{"formula": "amorphous InGaZnO4 of low density (4.75 g/cm³)", "case": "O atom (bonded to 2 In and 1 Ga; 3.50 Å from the defect) at an O vacancy (charge 0; the missing O was bonded to 3 In; nearest metals In at 1.9 Å, In at 2.0 Å, In at 3.0 Å, Zn at 3.3 Å and In at 3.6 Å)", "xc": "LAK on r²SCAN geometries", "remark": "such values missed their lab check; a learned potential made the glass", "quadrupole coupling C_Q of ¹⁷O [MHz]": 4.21}
{"formula": "non-crystalline Ga2O3", "case": "O atom (bonded to 3 Ga; 3.39 Å from the defect) at interstitial H (charge +1; as a hydroxyl; nearest metals Ga at 2.4 Å, Ga at 2.5 Å, Ga at 2.6 Å, Ga at 2.7 Å and Ga at 3.2 Å)", "xc": "DFT (r2SCAN)", "remark": "such values missed their lab check; a learned potential made the glass", "quadrupole coupling C_Q of ¹⁷O [MHz]": 4.51, "field-gradient asymmetry η": 0.22}
{"formula": "a-In–Ga–Zn–O with cation ratio In:Ga:Zn = 4:1:1", "case": "O atom (bonded to 3 In and 1 Ga; 2.86 Å from the defect) at an O vacancy holding one H (charge -1; as H on metal; the missing O was bonded to 3 In and 1 Ga; nearest metals In at 1.6 Å, In at 1.7 Å, In at 2.5 Å, In at 3.3 Å and In at 3.4 Å)", "xc": "DFT (r2SCAN)", "remark": "such values missed their lab check; a learned potential made the glass; it may ionize in a larger cell; metals trap two of the electrons, and in HSE06 such forms are almost never as stable as charge +1", "quadrupole coupling C_Q of ¹⁷O [MHz]": 2.29, "field-gradient asymmetry η": 0.34}
{"formula": "amorphous In-Ga oxide (In:Ga = 3:1)", "case": "O atom (bonded to 1 In and 2 Ga; 3.01 Å from the defect) at an O vacancy holding one H (charge +1; as H on metal; the missing O was bonded to 2 In and 1 Ga; nearest metals Ga at 1.8 Å, In at 2.6 Å, In at 2.6 Å, Ga at 2.9 Å and In at 3.6 Å)", "xc": "HSE06 on r²SCAN geometries", "remark": "such values missed their lab check; a learned potential made the glass", "quadrupole coupling C_Q of ¹⁷O [MHz]": 5.37}
{"formula": "a-In–Ga–Zn–O with cation ratio In:Ga:Zn = 2:2:1", "case": "O atom (bonded to 2 In and 1 Ga; 3.11 Å from the defect) at interstitial H (charge -1; as a hydroxyl; nearest metals In at 2.6 Å, In at 2.6 Å, In at 2.8 Å, Zn at 3.1 Å and In at 3.2 Å)", "xc": "LAK on r²SCAN geometries", "remark": "such values missed their lab check; a learned potential made the glass; metals trap two of the electrons, and in HSE06 such forms are almost never as stable as charge +1; includes a lasting rearrangement of the glass", "quadrupole coupling C_Q of ¹⁷O [MHz]": 3.32}
{"formula": "indium gallium oxide (amorphous, 1 In per 5 Ga)", "case": "O atom (bonded to 1 In and 2 Ga; 2.76 Å from the defect) at an O vacancy holding two H (charge +2; as one H on metal and a hydroxyl; the missing O was bonded to 1 In and 3 Ga; nearest metals Ga at 1.9 Å, Ga at 2.2 Å, Ga at 2.3 Å, In at 2.5 Å and Ga at 3.6 Å)", "xc": "LAK on r²SCAN geometries", "remark": "such values missed their lab check; a learned potential made the glass", "quadrupole coupling C_Q of ¹⁷O [MHz]": 5.76}
{"formula": "a-In–Ga–Zn–O with cation ratio In:Ga:Zn = 3:1:2", "case": "O atom (bonded to 2 Ga and 2 Zn; 3.58 Å from the defect) at interstitial H (charge +1; as a hydroxyl; nearest metals Zn at 2.5 Å, In at 2.7 Å, Ga at 2.8 Å, Ga at 3.0 Å and In at 3.1 Å)", "xc": "DFT (r2SCAN)", "remark": "such values missed their lab check; a learned potential made the glass; the structure isn't a minimum in HSE06", "quadrupole coupling C_Q of ¹⁷O [MHz]": 3.09, "field-gradient asymmetry η": 0.86}
{"formula": "a-In–Ga–Zn–O with cation ratio In:Ga:Zn = 5:1:6", "case": "O atom (bonded to 1 In, 1 Ga and 2 Zn; 3.28 Å from the defect) at an O vacancy (charge 0; the missing O was bonded to 1 In and 3 Zn; nearest metals In at 1.5 Å, Zn at 1.5 Å, Zn at 2.4 Å, Zn at 2.9 Å and In at 3.5 Å)", "xc": "LAK on r²SCAN geometries", "remark": "such values missed their lab check; a learned potential made the glass; it may ionize in a larger cell", "quadrupole coupling C_Q of ¹⁷O [MHz]": -3.04}